Within RPBE, diffusive transport of carbon in the bulk of iridium (remark: the same calculation in r2SCAN missed its lab check) is found to have a relative energy of substitutional C, referenced to the most stable C state there of 0.58 eV and an energy penalty for interstitial occupancy by C relative to its most stable state there of 0.00 eV.